crystal; symmetry; method; remark; result
PdBr2; C2/c; rev-vdW-DF2; has imaginary modes; "nearest-neighbour Br-Br distance 3.347 Å; shortest bromine-palladium distance 2.459 Å; nearest-neighbour Pd-Pd distance 3.296 Å"
monoclinic cupric bromide; C2/m; rev-vdW-DF2; "has imaginary modes; open d shells are described poorly without a U"; "nearest-neighbour Br-Br distance 3.366 Å; shortest bromine-copper distance 2.424 Å"